Task: estimate the r2SCAN-L result for a neutral Hf vacancy (next to 8 Fe) in Hf3Fe2Ni (P4/mmm) (24-atom cell).
Answer: density of states within about 0.4 eV of the Fermi level 0.666 states/eV per atom

Task: estimate the HSEsol result for V_{P}^{0} in NbRhP (Pnma) (24-atom cell).
Answer: density of states within about 0.4 eV of the Fermi level 0.395 states/eV per atom

Q: What does r2SCAN+SOC give for Sb_{Ru} (site 1 of 2) in nine-layer rhombohedral barium ruthenate (1 in 6)?
A: The density of states within about 0.4 eV of the Fermi level is 0.512 states/eV per atom.

Q: What does rev-vdW-DF2 give for V_{In}^{0} in PdCu2In (P4/mmm) (32-atom cell)?
A: The density of states within about 0.4 eV of the Fermi level is 0.336 states/eV per atom.

Task: estimate the DFT-r2SCAN result for V_{Ir}^{0} in Ir2PdZn4 (I4/mmm) (28-atom cell).
Answer: density of states within about 0.4 eV of the Fermi level 0.279 states/eV per atom

Task: estimate the optPBE-vdW result for ordered MgHf0.5Zr0.5Ni2 (Cmmm).
Answer: density of states within about 0.4 eV of the Fermi level 0.735 states/eV per atom

Task: estimate the DFT-PBEsol result for SrCu4As2 (P42/mnm).
Answer: density of states within about 0.4 eV of the Fermi level 0.255 states/eV per atom

Q: What does TM give for a neutral Ga interstitial in Sr2MgAg4Ga3 (P-4m2) (30-atom cell)?
A: The density of states within about 0.4 eV of the Fermi level is 0.478 states/eV per atom.